* ScNb$_{3}$Si$_{4}$Se$_{4}$ (space group P4mm, tetragonal): r2SCAN+rVV10 shear modulus of elasticity 47 GPa, Young's modulus of elasticity 114 GPa